DFT results

Calculations on an O atom (neighbours Zn at 1.87 Å (which has 3 O), In at 2.09 Å (5 O), In at 2.10 Å (5 O)) in amorphous InGaZnO₄ with a low mass density of 4.75 g cm⁻³ (defect-free, melt-quenched sample 4, broadened by 1 eV, energy scale aligned to the experimental peak of ZnO) with LAK with a full core hole on r2SCAN geometries (remark: not checked against measurements; a learned potential made the glass) yield an O K-edge XANES peak height (absolute cross section, peak 1 of 4) of 0.93 Mb, a X-ray absorption cross-section σ at the 2nd of 4 O K-edge peaks of 0.75 Mb, an O K-edge absorption cross section at the 3rd of 4 peaks of 0.61 Mb and an O K-edge XAS intensity at the top of peak 4 of 4 (as a cross section) of 0.59 Mb.
With HSE06 hybrid DFT, we obtain for interstitial O in a stack of amorphous ZrO2 between TiN(001) electrodes with 5.2 more O per nm² (9.1 Å from the electrode's outer plane at interface 2, in the amorphous ZrO2, 8.6×10¹³ per cm²) (remark: one site in one model; the defect moves or rebonds away from this site; includes a wider rearrangement of the stack; a lone defect's would differ; only one void was searched; not checked against measurements) an E_f at the electrode's EF (O₂ molecule reference) of -2.03 eV.
Calculations on H-covered Cu(110) at a coverage of 5.6 H atoms/nm², starting from the clean surface (0.72 nm² surface cell) with rev-vdW-DF2//r2SCAN+rVV10 (remark: r2SCAN+rVV10 missed its lab check on level shifts) yield a work function of 4.85 eV and a work function change upon surface modification of 0.12 eV.
With ωB97X-D3(BJ), we obtain for gaseous CuF(vtms)⁻ (doublet, anion of: fluoro(vinyltrimethylsilane)copper) a Cu partial atomic charge (Hirshfeld) of 0.25 e, a F partial atomic charge (Hirshfeld) of -0.54 e, a Hirshfeld charge on the vinyltrimethylsilane ligand of -0.71 e, a net Hirshfeld spin population at the Cu site of 0.25, a net Hirshfeld spin population at the F site of 0.01 and a Hirshfeld spin population on the vinyltrimethylsilane ligand of 0.73.
With optB88-vdW//rev-vdW-DF2, we obtain for Ti(CH3CH(CH2)CH3)(CH3)Cl2 adsorbed on Al-terminated γ-TiAl(110) (remark: the same calculation in rev-vdW-DF2 missed its lab check) an E_form using solid Ti and CH₄, HCl and H₂ gases as references of -1.68 eV.
With rev-vdW-DF2, we obtain for MoOCl3 adsorbed on Si-terminated Mo5Si3(110) (remark: this method missed its lab check on binding energies; a bond is so stretched that an adsorbate may be little more than its pieces) a free energy of adsorption with harmonic vibrational contributions at 200 °C and 10 Pa of -1.85 eV, a free energy of adsorption with harmonic vibrational contributions at 300 °C and 10 Pa of -1.53 eV and a free energy of adsorption with harmonic vibrational contributions at 400 °C and 10 Pa of -1.22 eV.
With r2SCAN meta-GGA, we obtain for substitutional ruthenium on the silicon site (RuSi) in zinc-blende GeSi (remark: the spin is unsure) an unpaired-electron count n_unp at a net charge of 0 of 0.0, an unpaired-electron count n_unp at a net charge of -1 of 1 and a m_loc(Ru), q = -1, PAW-sphere projection of 0.42 μB.
With r2SCAN + transition-state theory with r2SCAN vibrations, we obtain for Pd2Si (P-62m) (0.2 at.% excess Pd) (remark: this method missed its lab check on diffusion in compounds; may not be converged with the cell's size; the crystal distorts easily, so it may depend on the cell; a lower path may exist) an Ea of Pd net-transport diffusivity (not tracer) at 300 °C, ∥ c of 0.72 eV and an activation volume of the non-tracer, net-transport diffusivity of Pd in the [001] direction of 0.14 atomic volumes.